gallium phosphide (GaP) (space group R-3m), (0001) face, 19.3 Å film by PBEsol+SOC => calculated band gap 0.0 eV [lab value: bulk GaP (phase not stated): band gap = 2.34 eV (77 K, indirect)]